Computed values

cubic diamond (C), Sc_C, charge 0, spin 1/2, about Cs symmetry, nucleus: C with 4 C at 1.52 to 1.54 Å, 3.63 Å from the atom with the most spin, mean of 2 alike | PBEsol on HSE06 geometries | carbon-13 contact hyperfine coupling 7.03 MHz | axial component b of the carbon-13 hyperfine tensor (A∥ = a + 2b) 1.14 MHz | ∫(ρ↑ − ρ↓) dV over the atom's Voronoi cell 0.008 electrons
4H-SiC, Ag_Si, 4H polytype, charge -2, spin 1/2, on the hexagonal site of Si, about C1 symmetry, nucleus: C with 4 Si at 1.87 to 1.90 Å, 6.35 Å from the atom with the most spin | HSE06 hybrid DFT | carbon-13 contact hyperfine coupling 11.7 MHz | axial component b of the carbon-13 hyperfine tensor (A∥ = a + 2b) 5.34 MHz | ∫(ρ↑ − ρ↓) dV over the atom's Voronoi cell 0.045 electrons | PAW-sphere s spin population of the atom 0.003 electrons | N_p↑ − N_p↓ in the atom's PAW sphere 0.028 electrons